With DD-r2SCAN, we obtain for the (Si(C) + Va(C)) complex in cubic diamond (carbon) (overall spin moment 1 μB when the defect charge is +1, 2 μB when it is 0) (remark: such values missed their lab check) a relaxation energy (charge +1, from the geometry of charge 0) of 0.07 eV, a Huang Rhys factor (charge +1, from the geometry of charge 0) of 0.92, an effective phonon energy (charge +1, along the +1/0 configuration coordinate) of 76 meV, a relaxation energy (charge 0, from the geometry of charge +1) of 0.08 eV, a Huang Rhys factor (charge 0, from the geometry of charge +1) of 0.97 and an effective phonon energy (charge 0, along the +1/0 configuration coordinate) of 83 meV.